First-principles data

[r²SCAN+rVV10] KLiHfCl₆ (potassium lithium hafnium chloride) (space group P-31c): avg. Bader charge (K) = 0.88 e, avg. Bader charge (Li) = 0.91 e, avg. Bader charge (Hf) = 2.52 e, avg. Bader charge (Cl) = -0.72 e
[r2SCAN] LiMgInF₆ (lithium magnesium indium fluoride) (space group P4₂nm): Li-site Vzz = -0.046 ×10²¹ V/m², EFG asymmetry parameter η at the Li site = 0.31, Li quadrupolar coupling constant CQ (absolute value) = 0.044 MHz, highest pure quadrupole resonance frequency of lithium = 0.022 MHz, Mg-site Vzz = 0.61 ×10²¹ V/m², EFG asymmetry parameter η at the Mg site = 0.40